First-principles data

Task: estimate the DFT (LDA) result for NaGaIn2Cl6 (R-3).
Answer: volume 23.6 A^3/atom

Q: What does DFT-PBEsol give for BeAl2Te3Se (P1) (uniaxial [100] strain of +3%)?
A: The volume is 26.9 A^3/atom.

Task: estimate the DFT (LDA) result for W2Ru3Al3 (P-6m2) (remark: doubtful).
Answer: N(E) within ~0.2 eV of EF 0.642 states/eV per atom

Q: What does DFT (r2SCAN) give for Zr3PtCu2Zn3 (P-62m) (remark: doubtful: it relaxed to a cell whose proportions differ from the given one's by over 8%)?
A: The volume is 16.6 A^3/atom.

Q: What does DFT (r2SCAN) give for Mg2Hg2S3Se (R3m) (-2% equibiaxial strain in (11-20))?
A: The computed minimum vertical band gap is 0.593 eV.

Q: What does DFT (r2SCAN) give for Li5PSe (P4/mmm) (cell parameters taken from Li5PS)?
A: The static εr is 13.2.

Task: estimate the SevenNet-0 (machine-learned potential) result for Nb3Mn2Pd (P4/mmm).
Answer: volume 15.4 A^3/atom

Q: What does DFT-PBEsol give for Mg4SSe2Te (C2/m)?
A: The harmonic average of the effective mass of holes over crystal directions is 0.485 m0, the polycrystalline shear modulus in the Voigt-Reuss-Hill approximation is 41.26 GPa, the E_Hill is 100.9 GPa, the isotropic Poisson ratio (VRH) is 0.223 and the longitudinal sound speed in the polycrystalline material is 5.301 km s⁻¹.

Q: What does hybrid DFT (HSE06) give for Ca2RhGaN (P4/mmm)?
A: The lowest ω_opt(Γ) (< 0 if imaginary) is 23.50 cm⁻¹.

Task: estimate the PBE0 result for Ba2CrSbO6 (Fm-3m) (-0.75% equibiaxial strain in (111)).
Answer: highest spin moment of any atom 2.609 μ_B, strain-induced change in total energy 1.696 meV/atom and mean biaxial stress (tension positive) -2.820 GPa

Q: What does SCAN give for Rh2ZnAl (P4/mmm)?
A: The E_f is -0.91 eV atom⁻¹.

Q: What does WC give for SrTiPt2Ga (I-4m2)?
A: The N(E) within ~0.2 eV of EF is 1.020 states/eV per atom.

Q: What does rVV10 give for Hf3PtSe6Te2 (P2/m)?
A: The volume is 26.6 A^3/atom.

Q: What does evGW@r2SCAN give for CuAlSe2 (P42/m)?
A: The computed Eg is 4.05 eV.
As measured, CuAlSe2 (chalcopyrite, I-42d) has a band gap of 2.67 eV (298 K).

Task: estimate the DFT (r2SCAN) result for KRb3Pt2H4 (P-4m2) (under uniaxial strain of -2.4% in the [100] direction, other dimensions fixed).
Answer: static εr 6.3

Task: estimate the DFT-PBEsol result for BaPb3Sb2O (I4mm).
Answer: ω_max(Γ) of the simulation cell 266.0 cm⁻¹

Task: estimate the r2SCAN+SOC result for PdPt2Sb2 (R-3m).
Answer: N(E) within ~0.2 eV of EF 0.366 states/eV per atom

Task: estimate the DFT (r2SCAN) result for V3Cu (Cmmm) (pressure: 20 GPa).
Answer: lowest ω_opt(Γ) (< 0 if imaginary) 111.5 cm⁻¹

Task: estimate the DFT-PBEsol result for Ruddlesden-Popper strontium orthotitanate (I4/mmm) (under +0.75% shear between [001] and [110]).
Answer: strain-induced change in total energy 0.166 meV/atom and τ_shear 0.523 GPa

Task: estimate the hybrid DFT (HSE06) result for β-zinc molybdate (uniaxial [001] strain of +1.5%).
Answer: lowest ω_opt(Γ) (< 0 if imaginary) 78.54 cm⁻¹

Q: What does r2SCAN+rVV10 give for Ni4TeS3 (Pm) (uniaxial [100] strain of +0.75%)?
A: The d_max from Te to its first coordination shell is 2.594 Å and the average transverse strain is -0.228 %.

Task: estimate the rVV10 result for orthorhombic antimony(III) selenide (-2% equibiaxial strain in (100)).
Answer: lowest ω_opt(Γ) (< 0 if imaginary) 10.35 cm⁻¹

Task: estimate the DFT-PBEsol result for Al3AsSb2 (P3m1).
Answer: transverse sound velocity vt of the polycrystalline aggregate 2.763 km s⁻¹ and Debye temperature from elastic constants 304.7 K

Q: What does hybrid DFT (HSE06) give for AuInSn (P4_2/mmc) (remark: doubtful: it includes the strain energy of another functional's geometry)?
A: The E_f is -0.17 eV atom⁻¹.

Q: What does DFT (r2SCAN) give for Zn4InGaO7 (P6_3/mmc) (-2.4% equibiaxial strain in (0001))?
A: The strain along the (0001) plane normal is 2.087 %.

Task: estimate the DFT-PBEsol result for K4STe (R-3m) (remark: without LO-TO splitting).
Answer: highest phonon wavenumber at q = 0 (without LO–TO splitting) 175 cm⁻¹

Q: What does r2SCAN+SOC give for ScNb2Mn3 (P4/mmm)?
A: The N(E) within ~0.2 eV of EF is 0.822 states/eV per atom, the highest spin moment of any atom is 3.329 μ_B and the largest absolute orbital contribution to an atom's magnetic moment is 0.019 μ_B.

Task: estimate the B1WC result for Sr2TaNbO7 (Cm) (-4.5% equibiaxial strain in (001)).
Answer: computed Eg 5.71 eV

Task: estimate the PBEsol+DMFT result for PdNi (R-3m).
Answer: largest long-lived d-shell local moment in the paramagnetic state 0.749 μ_B, max. d-shell μ_inst 1.054 μ_B and m*/m_band 3.215

Task: estimate the AFQMC result for BeS (Fm-3m).
Answer: cohesive energy (E_coh) 3.953 eV atom⁻¹
In experiments on BeS (F-43m), the cohesive energy is 824 kJ/mol (heats of formation).

Q: What does MACE-MPA-0 (machine-learned potential) give for Hf3V3C2N4 (P3m1)?
A: The E_f is -1.15 eV atom⁻¹.

Q: What does DFT-PBEsol give for Hg8S6SeTe (R3m) (remark: without LO-TO splitting)?
A: The highest phonon wavenumber at q = 0 (without LO–TO splitting) is 278 cm⁻¹.